Calculated properties

| Crystal | Case | Theory | Remark | Arrhenius activation energy of molecular desorption at 250 °C [eV] | log10 of the first-order rate constant for molecular desorption in s⁻¹ at 150 °C | log10 of the first-order rate constant for molecular desorption in s⁻¹ at 250 °C |
|---|---|---|---|---|---|---|
| non-crystalline SiO2 with 4.1 surface OH groups per square nanometer | Hf(NO3)4 adsorbed on a full inhibitor layer of bis(dimethylamino)dimethylsilane (bound by SiMe2(NMe2)2 + H* → SiC4H12N* + C2H7N; 2.1 per nm²), less one molecule per cell,, simulation cell cross-section 1.45 nm² | transition-state theory on rev-vdW-DF2//r²SCAN+rVV10 | not checked against measurements; one patch of a glass that a learned potential made; the reference layer relaxed to a lower form; the slab has a lower form; with estimated vibrations | 0.53 | 11.3 | 12.5 |